Calculated properties

* baddeleyite-type HfO₂, Cr-for-Hf substitution, charge +2, spin 1, about C1 symmetry: r2SCAN on HSE06 geometries (remark: a lower, rearranged state exists) total chromium spin population 1.12 electrons, total hafnium spin population -0.01 electrons, total oxygen spin population 0.89 electrons
* low quartz (O₂Si), Cr-for-Si substitution, charge +1, spin 1/2, about C2 symmetry: HSE06 total chromium spin population 0.95 electrons, total oxygen spin population 0.04 electrons, total silicon spin population 0.01 electrons
* β-N₄Si₃, Cr-for-Si substitution, charge +1, spin 1/2, about Cs symmetry: r2SCAN on HSE06 geometries total chromium spin population 1.11 electrons, total nitrogen spin population -0.16 electrons, total silicon spin population 0.05 electrons